DFT results

When Co2 Ir1 Ta1 (I4/mmm) is calculated with r2SCAN, the calculated density is 15.57 g/cm^3, the energy relative to the most stable decomposition products is 33 meV per atom, the cohesive energy E_c is 6.43 eV atom⁻¹ and the DOS at E_F is 0.55 per eV per atom.
We ran r2SCAN on Ga2 Ge1 Ni3 (P6/mmm) and found that its calculated density is 7.75 g/cm^3, its energy relative to the most stable decomposition products is 40 meV per atom, its cohesive energy E_c is 4.24 eV atom⁻¹ and its DOS at E_F is 0.53 per eV per atom.
When Gd1 Ge39 Sb1 Se31 Te8 (P1) is calculated with r2SCAN, the calculated density is 5.26 g/cm^3, the energy relative to the most stable decomposition products is 89 meV per atom and the cohesive energy E_c is 3.35 eV atom⁻¹.
We ran HSE06 on TiSi11N16 (Pm) and found that its calculated density is 3.24 g/cm^3 and its energy relative to the most stable decomposition products is 41 meV per atom.
When Hf1 Mg2 N3 (C2/m) is calculated with r2SCAN, the calculated density is 6.77 g/cm^3, the energy relative to the most stable decomposition products is 170 meV per atom, the cohesive energy E_c is 5.23 eV atom⁻¹ and the DOS at E_F is 0.50 per eV per atom.
We ran r2SCAN+U on β-Mo8O23 and found that its calculated density is 4.25 g/cm^3 and its energy relative to the most stable decomposition products is 1 meV per atom.
When In3 Pt2 Rb1 (P4/nmm) is calculated with r2SCAN+rVV10, the calculated density is 9.07 g/cm^3, the cohesive energy E_c is 3.96 eV atom⁻¹ and the DOS at E_F is 0.37 per eV per atom.
We ran r2SCAN+rVV10 on Cl39 Hf32 Rb7 (C2/m) and found that its calculated density is 6.66 g/cm^3, its energy relative to the most stable decomposition products is 38 meV per atom, its cohesive energy E_c is 5.10 eV atom⁻¹ and its DOS at E_F is 0.15 per eV per atom.